Simulation summary

Formula, Symmetry, System, Method, C–O nearest-neighbour bond length for charge +4 [Å], off-center displacement of C (charge state +4) [Å], C–O nearest-neighbour bond length for charge +1 [Å], off-center displacement of C (charge state +1) [Å], C–O nearest-neighbour bond length for charge 0 [Å], off-center displacement of C (charge state 0) [Å]
HZO, "Cmmm, No. 65", C on the Zr site (CZr), DD-RSH-CAM, 1.28, 1.24, 1.28, 1.25, 1.28, 1.25